We ran PBE0 on GdScWO₆ in P321, trigonal and found that its magnetization M is 0.78 Bohr magnetons per atom.
We ran r2SCAN+rVV10 on CsCrBr₃ (cesium chromium tribromide) in C2/m, monoclinic and found that its magnetization M is 0.00 Bohr magnetons per atom.
We ran DFT-PBE on U₂Ta₃Si₄ in P2₁/c, monoclinic and found that its magnetization M is 0.50 Bohr magnetons per atom.
When Na₂Zr₂O₅ in C2/c, monoclinic is calculated with DFT-r2SCAN, the magnetization M is 0.00 Bohr magnetons per atom.
When RbTlS in Pnma, orthorhombic is calculated with r2SCAN+rVV10, the magnetization M is 0.00 Bohr magnetons per atom.
When MnFeF6 in P-1 is calculated with r2SCAN+U (remark: the magnetic order is undecided), the magnetization M is 0.00 Bohr magnetons per atom.
When LiCaLa₃Ge₃ in P-31m, trigonal is calculated with DFT-r2SCAN, the magnetization M is 0.00 Bohr magnetons per atom.
When anti-Ruddlesden–Popper Ba4As2O in I4/mmm is calculated with r2SCANh, the magnetization M is 0.00 Bohr magnetons per atom.
When BrCl (bromine chloride) in Cmcm, orthorhombic is calculated with rev-vdW-DF2, the magnetization M is 0.00 Bohr magnetons per atom.
When Fe5Se6 in C222 is calculated with DFT-r2SCAN, the magnetization M is 0.36 Bohr magnetons per atom.
We ran DFT-r2SCAN on NaMn₃O₆ in Cmmm, orthorhombic and found that its magnetization M is 0.00 Bohr magnetons per atom.
When Na3SbO4 in P2/c is calculated with DFT-r2SCAN, the magnetization M is 0.00 Bohr magnetons per atom.
When Zn(OH)2 in Aea2 is calculated with r2SCAN+rVV10, the magnetization M is 0.00 Bohr magnetons per atom.
We ran r2SCAN+rVV10 on K₂ZrSnS₄ in P2/c, monoclinic and found that its magnetization M is 0.00 Bohr magnetons per atom.
We ran HSEsol on KAg2I3 in P21/m and found that its magnetization M is 0.00 Bohr magnetons per atom.
We ran DFT-r2SCAN on ZrCoRhSn in F-43m and found that its magnetization M is 0.50 Bohr magnetons per atom.
When NdTl in Cmcm, orthorhombic is calculated with DFT-PBE (remark: 4f moments left out), the magnetization M is 0.00 Bohr magnetons per atom.
When LaMgSnI in P-3m1, trigonal is calculated with r2SCAN+rVV10, the magnetization M is 0.00 Bohr magnetons per atom.
When ThO₂ (thoria) in P4/nmm, tetragonal is calculated with DFT-HSE06, the magnetization M is 0.00 Bohr magnetons per atom.
When PbSO₄ (lead(II) sulfate) in I4₁/a, tetragonal is calculated with DFT-r2SCAN, the magnetization M is 0.00 Bohr magnetons per atom.
We ran r2SCAN+rVV10 on CoNpTe in F-43m, cubic and found that its magnetization M is 0.00 Bohr magnetons per atom.
We ran DFT-r2SCAN on Cu₂(PO₄)F in C2/c, monoclinic and found that its magnetization M is 0.00 Bohr magnetons per atom.
We ran DFT-HSE06 on CaTaO₂N (calcium tantalum oxynitride) in P1, triclinic and found that its magnetization M is 0.00 Bohr magnetons per atom.
When Be3Ti3N5 in R3m is calculated with DFT-r2SCAN, the magnetization M is 0.00 Bohr magnetons per atom.
When Ag₂HgI₄ (silver mercury iodide) in P-42m, tetragonal is calculated with r2SCAN+rVV10, the magnetization M is 0.00 Bohr magnetons per atom.
We ran r2SCAN+rVV10 on EuGaF₅ in P2₁, monoclinic (remark: the magnetic order is undecided) and found that its magnetization M is 1.00 Bohr magnetons per atom.
When Fe₃Cr₈S₁₆ in P-4m2, tetragonal is calculated with DFT-r2SCAN, the magnetization M is 0.67 Bohr magnetons per atom.
When Sc₃Os₃BeSi₂ in P-62m, hexagonal is calculated with DFT-r2SCAN, the magnetization M is 0.00 Bohr magnetons per atom.
When BeCN₂H(NH₂) in Cc, monoclinic is calculated with DFT-PBE, the magnetization M is 0.00 Bohr magnetons per atom.
When MnGaO₃ in C2/m, monoclinic is calculated with r2SCAN+U+rVV10, the magnetization M is 0.00 Bohr magnetons per atom.
When SnF₂ (tin(II) fluoride) in P4₁2₁2, tetragonal is calculated with DFT-HSE06, the magnetization M is 0.00 Bohr magnetons per atom.
We ran PBE+D3 on NH4SF3 in P-1 and found that its magnetization M is 0.00 Bohr magnetons per atom.